Computed values

We ran r2SCAN on Ti$_{2}$PdSn (space group P4/mmm, #123) and found that its DOS at the Fermi level (SOC included) is 0.58 per eV per atom. We ran r2SCAN on TaPt$_{8}$Zn$_{2}$ (space group C2/m, #12) and found that its DOS at the Fermi level (SOC included) is 0.66 per eV per atom and its cohesive energy including spin-orbit coupling is 5.18 eV/atom. When Au$_{3}$Sn$_{2}$Sb$_{2}$ (space group C2/m, #12) is calculated with r2SCAN+rVV10, the DOS at the Fermi level (SOC included) is 0.37 per eV per atom. When Ca3PtGa3 (space group C2/m) is calculated with r2SCAN, the DOS at the Fermi level (SOC included) is 0.61 per eV per atom. When La$_{2}$NiIr (space group P2$_{1}$/m, #11) is calculated with r2SCAN, the DOS at the Fermi level (SOC included) is 0.58 per eV per atom and the cohesive energy including spin-orbit coupling is 5.21 eV/atom. When CuInZrTe$_{2}$S (space group Cmcm, #63) is calculated with r2SCAN, the DOS at the Fermi level (SOC included) is 0.006 per eV per atom. When Li$_{4}$LaBi$_{2}$ (space group P4$_{2}$/mnm, #136) is calculated with r2SCAN, the DOS at the Fermi level (SOC included) is 0.28 per eV per atom. When Sc$_{12}$Co$_{6}$Sb (space group Im$\bar{3}$, #204) is calculated with r2SCAN, the DOS at the Fermi level (SOC included) is 0.52 per eV per atom. When FeRh$_{3}$Ir$_{6}$ (space group P2$_{1}$/m, #11) is calculated with r2SCAN, the DOS at the Fermi level (SOC included) is 0.96 per eV per atom and the cohesive energy including spin-orbit coupling is 5.92 eV/atom. We ran r2SCAN on Zr$_{6}$AuAl (space group P4/mmm, #123) and found that its DOS at the Fermi level (SOC included) is 0.84 per eV per atom. When Pt3AgGa2 (space group P4/mmm) is calculated with r2SCAN, the DOS at the Fermi level (SOC included) is 0.32 per eV per atom. When Au$_{3}$In$_{2}$Sb$_{2}$ (space group C2/m, #12) is calculated with r2SCAN, the DOS at the Fermi level (SOC included) is 0.37 per eV per atom.